crystal  symmetry  method  result
tetragonal PtIrSc₂  P4/mmm  r²SCAN  avg. Bader vol. (Sc) 9.8 Å^3; avg. Bader vol. (Ir) 24.5 Å^3; avg. Bader vol. (Pt) 24.5 Å^3
rhombohedral PbMg₅Li₃Sb₃  R3m  r²SCAN+rVV10  avg. Bader vol. (Li) 4.1 Å^3; avg. Bader vol. (Mg) 8.0 Å^3; avg. Bader vol. (Pb) 61.3 Å^3; avg. Bader vol. (Sb) 60.9 Å^3